Relaxed structures from a DFT study of the aqueous equilibrium [Hf(OH)2(H2O)6]²⁺ + C4H6O5 ⇌ [Hf(C4H4O5)(H2O)5]²⁺ + 3 H2O; ligand, in any protonation state: L-malate

They can include metastable forms and fragments. Learned potentials proposed many of the starting structures.

A dissolved species (4 C, 16 H, 1 Hf and 11 O atoms, charge +2, singlet), relaxed in B3LYP-D4 in a continuum of water:
32
pbc="F F F"
Hf 0.856 -0.111 -0.468
O -1.158 0.016 -0.249
C -1.822 1.182 0.181
C -2.509 0.948 1.537
C -3.414 -0.269 1.576
O -3.033 -1.321 0.858
O -4.422 -0.325 2.262
C -0.798 2.316 0.271
O 0.417 1.933 0.007
O -1.112 3.467 0.565
H -2.582 1.474 -0.566
H -3.095 1.828 1.831
H -1.738 0.781 2.311
O 2.828 1.059 -0.279
O -0.008 -1.413 -2.151
O 2.55 -1.515 -1.123
O 1.189 -0.007 1.755
O 1.181 0.864 -2.446
O 0.516 -2.14 0.526
H -2.216 -1.069 0.328
H 2.751 1.912 0.18
H 3.598 0.604 0.1
H 0.454 -2.233 -2.393
H -0.949 -1.634 -2.052
H 2.948 -2.135 -0.489
H 3.276 -1.167 -1.666
H 1.506 0.834 2.125
H 1.655 -0.72 2.223
H 1.843 1.564 -2.571
H 1.091 0.371 -3.278
H -0.234 -2.176 1.145
H 0.431 -2.919 -0.048

A dissolved species (4 C, 14 H, 1 Hf and 10 O atoms, charge +2, singlet), relaxed in B3LYP-D4 in a continuum of water:
29
pbc="F F F"
Hf -0.215 0.188 0.688
O -1.011 -1.209 -0.521
C -0.124 -2.022 -1.245
C 0.27 -1.346 -2.567
C 0.856 0.021 -2.37
O 0.849 0.637 -1.296
O 1.39 0.549 -3.442
C 1.131 -2.26 -0.381
O 1.284 -1.361 0.544
O 1.908 -3.189 -0.587
H -0.583 -2.995 -1.48
H 0.981 -1.956 -3.144
H -0.626 -1.221 -3.197
O 1.731 1.157 1.286
O -0.264 -0.971 2.597
O -2.41 0.07 1.232
O -1.131 1.953 -0.376
O -0.699 1.758 2.359
H 1.726 1.449 -3.258
H 2.543 0.933 0.801
H 1.772 2.105 1.494
H 0.533 -1.443 2.891
H -0.776 -0.723 3.384
H -2.867 0.844 1.602
H -3 -0.337 0.575
H -1.803 2.522 0.033
H -0.602 2.504 -0.977
H -0.602 2.699 2.135
H -0.262 1.641 3.219

A dissolved species (4 C, 16 H, 1 Hf and 11 O atoms, charge +2, singlet), relaxed in B3LYP-D4 in a continuum of water:
32
pbc="F F F"
Hf 0.711 -0.469 -0.927
O 0.313 -0.409 1.309
C -0.894 -0.948 1.859
C -1.982 0.111 2.128
C -1.531 1.264 2.993
O -0.563 1.988 2.404
O -1.977 1.538 4.087
C -1.408 -1.93 0.803
O -0.867 -1.784 -0.365
O -2.284 -2.744 1.072
H -0.651 -1.489 2.785
H -2.824 -0.385 2.625
H -2.327 0.531 1.171
O -0.95 -0.247 -2.576
O 2.238 -1.642 -0.413
O 1.598 0.697 -2.653
O -0.44 1.458 -0.515
O 2.166 1.027 0.013
O 0.895 -2.089 -2.527
H 0.665 0.339 1.825
H -0.286 2.727 2.979
H -1.056 0.609 -3.023
H -1.836 -0.509 -2.276
H 2.71 -1.522 0.423
H 2.475 1.104 -2.554
H 1.557 0.329 -3.552
H -0.395 1.915 0.346
H -0.538 2.132 -1.206
H 3.115 0.823 -0.022
H 2.072 1.98 -0.155
H 1.778 -2.475 -2.651
H 0.515 -1.93 -3.406

A dissolved species (4 C, 14 H, 1 Hf and 10 O atoms, charge +2, singlet), relaxed in B3LYP-D4 in a continuum of water:
29
pbc="F F F"
Hf -0.055 -0.318 -0.893
O -0.273 -0.515 1.425
C -0.906 0.622 2.034
C 0.178 1.628 2.404
C 1.066 1.977 1.246
O 1.925 2.934 1.489
O 1.026 1.419 0.144
C -1.913 1.209 1.03
O -1.71 0.848 -0.198
O -2.797 1.974 1.399
H -1.437 0.307 2.941
H 0.823 1.212 3.196
H -0.263 2.551 2.807
O 0.28 0.933 -2.397
O 2.021 -0.97 -0.343
O 0.639 -1.633 -2.642
O -1.918 -1.032 -1.965
O -0.443 -2.517 -0.284
H -0.754 -1.334 1.641
H 2.49 3.104 0.708
H 0.349 1.887 -2.247
H 2.345 -1.85 -0.6
H 2.361 -0.789 0.55
H 1.218 -1.203 -3.293
H 0.974 -2.536 -2.51
H -1.818 -1.336 -2.883
H -2.671 -0.418 -1.943
H -1.027 -3.073 -0.828
H 0.289 -3.082 0.014

A dissolved species with 12 outer waters (4 C, 40 H, 1 Hf and 23 O atoms, charge +2, singlet), relaxed in B3LYP-D4 in a continuum of water:
68
pbc="F F F"
Hf -0.226 0.217 -0.302
O -2.275 0.339 -0.075
C -2.96 1.537 0.198
C -3.696 1.458 1.548
C -4.548 0.215 1.713
O -4.074 -0.898 1.157
O -5.582 0.191 2.362
C -1.955 2.688 0.187
O -0.751 2.331 -0.08
O -2.3 3.857 0.422
H -3.699 1.736 -0.6
H -4.327 2.341 1.702
H -2.955 1.423 2.365
O 1.707 1.439 -0.004
O -1.108 -1.334 -1.809
O 1.454 -1.075 -1.062
O -0.079 0.604 1.926
O -0.031 1.056 -2.345
O -0.353 -1.684 0.831
H -3.258 -0.641 0.596
H 1.658 2.084 0.747
H 2.588 0.989 0.064
H -0.854 -2.265 -1.612
H -2.097 -1.324 -1.92
H 2.002 -1.48 -0.338
H 2.092 -0.67 -1.704
H 0.266 1.501 2.161
H 0.495 -0.038 2.419
H 0.648 1.767 -2.477
H 0.075 0.428 -3.111
H -0.97 -1.804 1.608
H -0.342 -2.538 0.324
O 1.568 -1.162 3.184
H 1.054 -1.876 3.595
H 2.11 -0.797 3.902
O 3.314 0.115 -2.647
H 3.639 -0.249 -3.484
H 3.014 1.031 -2.836
O 2.381 -4.308 -0.539
H 2.598 -5.121 -0.058
H 2.687 -3.573 0.04
O 3.015 -2.031 0.934
H 3.635 -1.294 0.74
H 2.537 -1.766 1.753
O 4.176 0.267 -0.039
H 4.95 0.812 0.169
H 4.149 0.187 -1.019
O -3.763 -1.31 -2.258
H -4.276 -1.232 -1.438
H -4.096 -2.116 -2.684
O 0.074 -0.779 -4.297
H 0.956 -1.171 -4.39
H -0.371 -1.318 -3.612
O -2.016 -2.062 2.866
H -2.888 -1.868 2.476
H -2.061 -2.993 3.134
O 1.214 2.978 2.162
H 1.851 3.157 2.87
H 0.737 3.833 1.98
O -0.252 -3.764 -0.832
H 0.697 -4.055 -0.759
H -0.799 -4.55 -0.686
O -0.208 5.202 1.585
H 0.24 5.774 0.943
H -0.965 4.8 1.089
O 2.131 2.636 -2.491
H 2.257 3.566 -2.731
H 2.165 2.586 -1.514

A dissolved species with 12 outer waters (4 C, 40 H, 1 Hf and 23 O atoms, charge +2, singlet), relaxed in B3LYP-D4 in a continuum of water:
68
pbc="F F F"
Hf -0.607 0.373 -0.404
O -2.621 0.513 0.124
C -3.222 1.724 0.512
C -3.559 1.738 2.02
C -4.249 0.49 2.529
O -3.881 -0.657 1.964
O -5.051 0.498 3.45
C -2.261 2.869 0.193
O -1.115 2.486 -0.247
O -2.575 4.054 0.378
H -4.151 1.886 -0.063
H -4.175 2.61 2.269
H -2.624 1.81 2.602
O 1.333 1.566 -0.36
O -1.76 -1.056 -1.832
O 0.985 -1.006 -1.23
O -0.192 0.771 1.765
O -0.483 1.114 -2.493
O -0.723 -1.564 0.696
H -3.287 -0.433 1.164
H 1.362 2.257 0.346
H 2.222 1.128 -0.357
H -1.636 -2.029 -1.678
H -2.707 -0.886 -1.699
H 1.571 -1.335 -0.488
H 1.588 -0.589 -1.903
H 0.196 1.663 1.949
H 0.353 0.114 2.275
H 0.187 1.818 -2.684
H -0.323 0.419 -3.19
H -1.068 -1.714 1.614
H -0.877 -2.396 0.184
O 3.77 0.34 -0.363
H 4.51 0.752 0.108
H 3.536 -0.476 0.138
O 2.734 0.149 -2.958
H 3.358 0.227 -2.207
H 2.407 1.064 -3.096
O 1.562 2.722 -3.237
H 1.511 3.166 -4.099
H 1.895 3.393 -2.62
O 2.552 -1.817 0.778
H 2.083 -1.688 1.631
H 2.703 -2.784 0.669
O 0.253 -0.629 -4.41
H 1.191 -0.675 -4.15
H -0.082 -1.529 -4.276
O 2.872 -4.494 0.139
H 2.49 -5.156 0.738
H 3.781 -4.796 -0.021
O 1.125 -1.147 3.124
H 1.596 -0.913 3.938
H 0.302 -1.592 3.408
O -1.192 -3.556 -1.04
H -0.334 -3.861 -1.438
H -1.781 -4.322 -0.976
O -0.359 5.407 1.288
H 0.054 5.934 0.587
H -1.165 5.012 0.873
O -1.598 -2.056 3.192
H -2.464 -1.614 3.116
H -1.805 -2.996 3.314
O 1.068 3.169 1.82
H 1.787 3.373 2.436
H 0.581 4.021 1.655
O 1.266 -3.851 -2.082
H 1.857 -4.135 -1.349
H 1.287 -2.877 -2.038

A dissolved species with 12 outer waters (4 C, 38 H, 1 Hf and 22 O atoms, charge +2, singlet), relaxed in B3LYP-D4 in a continuum of water:
65
pbc="F F F"
Hf -0.269 -0.624 0.236
O -1.259 -2.037 -0.865
C -0.493 -2.908 -1.647
C -0.159 -2.278 -3.014
C 0.645 -1.02 -2.858
O 0.737 -0.426 -1.769
O 1.265 -0.573 -3.905
C 0.818 -3.216 -0.901
O 1.066 -2.399 0.062
O 1.58 -4.127 -1.257
H -1.026 -3.856 -1.828
H 0.386 -2.976 -3.666
H -1.098 -2.015 -3.528
O 1.731 0.224 0.553
O -0.123 -1.519 2.264
O -2.39 -0.635 0.95
O -1.172 1.077 -0.998
O -0.592 1.203 1.604
H 1.84 0.261 -3.639
H 2.515 0.026 -0.033
H 2.054 0.721 1.343
H 0.77 -1.872 2.525
H -0.498 -1.003 3.025
H -2.904 0.219 1.067
H -2.937 -1.235 0.418
H -1.787 1.617 -0.472
H -0.48 1.72 -1.344
H -0.05 2.017 1.458
H -0.712 1.054 2.571
O 0.757 2.779 -1.645
H 0.478 3.59 -2.099
H 0.966 3.053 -0.718
O -3.867 0.657 3.896
H -4.412 -0.14 3.986
H -3.996 0.952 2.968
O 1.036 3.317 1.047
H 0.846 4.209 1.377
H 1.785 2.979 1.586
O 4.076 -2.883 -1.534
H 3.252 -3.395 -1.361
H 4.742 -3.276 -0.949
O 2.333 -2.594 2.474
H 2.189 -2.645 1.503
H 3.028 -1.928 2.591
O 2.751 1.749 2.536
H 2.473 1.619 3.457
H 3.721 1.777 2.561
O -5.199 1.253 -1.072
H -5.566 2.058 -1.469
H -4.53 0.92 -1.722
O 2.712 1.358 -3.082
H 2.079 1.92 -2.577
H 3.194 0.849 -2.388
O -1.197 0.214 4.028
H -2.184 0.334 4.06
H -0.858 0.423 4.911
O -3.84 1.547 1.226
H -3.337 2.376 1.189
H -4.39 1.521 0.395
O -3.247 0.221 -2.72
H -2.426 0.479 -2.25
H -3.18 0.637 -3.593
O 3.801 -0.222 -1.053
H 4.649 0.065 -0.681
H 3.904 -1.195 -1.233

A dissolved species with 12 outer waters (4 C, 38 H, 1 Hf and 22 O atoms, charge +2, singlet), relaxed in B3LYP-D4 in a continuum of water:
65
pbc="F F F"
Hf -0.532 -0.658 -0.252
O -1.338 -2.171 -1.414
C -0.459 -2.926 -2.204
C -0.208 -2.24 -3.559
C 0.41 -0.884 -3.383
O 0.426 -0.295 -2.292
O 0.954 -0.345 -4.435
C 0.874 -3.072 -1.453
O 1.015 -2.24 -0.481
O 1.741 -3.879 -1.814
H -0.866 -3.932 -2.397
H 0.435 -2.847 -4.212
H -1.17 -2.107 -4.081
O 1.42 0.341 0.112
O -0.272 -1.57 1.749
O -2.633 -0.875 0.438
O -1.633 0.947 -1.428
O -0.887 1.083 1.134
H 1.405 0.535 -4.172
H 2.178 0.205 -0.522
H 1.427 1.308 0.334
H 0.63 -1.92 1.979
H -0.641 -1.12 2.556
H -3.023 -0.473 1.26
H -3.156 -1.68 0.195
H -2.367 1.366 -0.936
H -1.003 1.697 -1.664
H -1.692 1.648 1.05
H -0.384 1.352 1.934
O 2.209 -2.599 1.946
H 2.893 -1.947 2.165
H 2.114 -2.553 0.97
O 3.958 -2.304 -2.496
H 4.789 -2.654 -2.142
H 3.265 -2.931 -2.189
O -3.617 0.3 2.634
H -4.375 -0.129 3.059
H -2.843 0.145 3.228
O 1.431 2.985 0.715
H 2.304 3.405 0.766
H 1.114 2.922 1.637
O -3.26 2.221 0.626
H -3.464 3.155 0.782
H -3.665 1.722 1.366
O -3.702 -3.104 -0.653
H -2.812 -2.946 -1.065
H -3.6 -3.909 -0.123
O 2.168 1.748 -3.485
H 2.764 2.27 -4.045
H 2.741 1.263 -2.836
O 0.119 2.895 -1.878
H 0.533 3.011 -0.999
H 0.838 2.553 -2.452
O 3.451 0.208 -1.628
H 3.653 -0.715 -1.945
H 4.278 0.539 -1.246
O -1.237 -0.244 3.905
H -1.166 -0.649 4.783
H -0.652 0.549 3.916
O 0.394 1.97 3.34
H 1.28 1.78 3.683
H 0.067 2.772 3.827
O -0.526 4.154 4.642
H -0.732 4.884 4.036
H -1.359 3.985 5.111
